Calculated properties

r²SCAN predicts that Au4 Co3 Cu1 In4 (space group P2/m) has an average bond length from Cu to its 10 closest atoms of 2.702 Å and an average bond length from Co to its 10 closest atoms of 2.682 Å. r²SCAN predicts that Ag1 Au2 Cu3 In8 (space group P1) has an average bond length from Cu to its 10 closest atoms of 2.784 Å. GGA-PBEsol gives Cu3 Sb1 Sn1 (space group P2₁/m) an average bond length from Cu to its 10 closest atoms of 2.722 Å. r²SCAN predicts that Al8 Au1 Ca1 Cu3 (space group C2/m) has an average bond length from Cu to its 10 closest atoms of 2.624 Å and an average bond length from Au to its 10 closest atoms of 2.679 Å.